Simulation summary

formula, space group, functional, remark, formation enthalpy [eV/atom], expt.
CdSiAs2, "Aem2, orthorhombic", SCAN, doubtful: it includes the strain energy of another functional's geometry, -0.12, CdSiAs2 (I-42d): formation enthalpy -74.5 kJ/mol
Pb2Rh3Te2, "R-3m, rhombohedral", r²SCAN, -, -0.24, -
Ag7InO4, "P2/m, monoclinic", SevenNet-l3i5 (machine-learned potential), -, -0.14, -
Hf3Si4Ge7, "Cm, monoclinic", GGA-PBE, -, 0.02, -